Calculated properties

According to r²SCAN ΔSCF on HSE06 geometries, an O atom (bonded to 1 Ge at 1.73 Å and 2 Hf at 2.11 to 2.37 Å; 1.1 Å into the amorphous HfO2 from the interface) in a stack of Ge(001)–HfO2 interface (remark: atoms' shifts narrowly missed their lab check; one small model of the interface) has a core-level shift (CLS) of O 1s from its mean binding energy at interior sites of the amorphous HfO2 of 0.11 eV.

At the PW6B95-D3(BJ)//ωB97X-D3(BJ) level, the gas-phase reaction Si(CH3)3(OCH3) + Si(NH2)4 → Si(CH3)3(NH2) + Si(NH2)3(OCH3) (second reactant: a molecular model of an amino group; surface modeled: silicon nitride) (remark: not checked against measurements) shows a 298 K reaction enthalpy of 2.8 kJ/mol.

At the r²SCAN+rVV10 level, one adsorbed Ti atom on the bare (10-10) surface of GaN shows a closest N separation at the diffusion saddle point (lowest-barrier hop) of 1.83 Å, a height above the topmost atom of the clean surface at the saddle point of the lowest-barrier hop of 1.79 Å, a q_Bader(TS), lowest-barrier hop of 0.94 e and an adatom local spin magnetic moment, magnitude, by Hirshfeld analysis at the saddle of the minimum-barrier hop of 1.90 μB.

At the r²SCAN ΔSCF on r²SCAN+rVV10 geometries level, a surface Rh atom (bonded to 9 Rh, and to N of the adsorbate; 0.1 Å above the adsorbate-free surface's top heavy atom; one of 2 alike) beside intact adsorbed SiH(NMe2)3 on bare Rh(111) slab (at a coverage of 1.01/nm²) (remark: its lab check passed, but had no case like this; partly dissociated, with a bond stretched by over 18%; at best metastable, as a reacted form is lower) shows an EB(Rh 3d5/2) (EF = 0, calibrated to one experimental line) of 307.22 eV, a Rh 3d5/2 core-level shift with respect to the substrate line of 0.00 eV, an initial-state Rh 3d5/2 chemical shift referenced to the substrate signal of -0.21 eV and a final-state term of ΔEB(Rh 3d5/2) relative to the substrate peak of 0.21 eV.

According to B2GP-PLYP-D3(BJ)//ωB97X-D3(BJ), the dissociative (e,2e) ionization of gas-phase TaCl5(CO) to CO⁺ and neutral TaCl5 (remark: not checked against measurements) has an Eth (thermochemical, 0 K) of 14.48 eV.

At the r²SCAN ΔSCF on r²SCAN+rVV10 geometries level, a surface Al atom (bonded to 5 O; 1.4 Å below the adsorbate-free surface's top heavy atom) beside intact adsorbed MoF6 on hydroxylated α-Al2O3(0001), with 15.3 bridging OH per nm² (coverage 0.73 per nm²) (remark: its lab check passed, but had no case like this; a bond of the surface opens) shows an Al 2p3/2 core-level shift with respect to the substrate line of 0.47 eV, an initial-state Al 2p3/2 chemical shift referenced to the substrate signal of 0.29 eV and a final-state term of ΔEB(Al 2p3/2) relative to the substrate peak of 0.18 eV.

According to PBE0-D3(BJ)//ωB97X-D3(BJ), the gas-phase dissociative electron attachment e⁻ + HfCpBr → HfCp + Br⁻ (remark: not checked against measurements; a ground state's spin is unsure) has an Eth (thermochemical, 0 K) of 1.56 eV.

According to RPBE//rev-vdW-DF2, NH3* dissociation to NH2* + H* on CO/Mo(110) with 12.5 CO species/nm² (slab cell with a surface area of 1.12 nm²) (remark: not checked against measurements; the products may have a lower form, or attract) has a reaction energy for separately adsorbed reactants and products of 0.40 eV.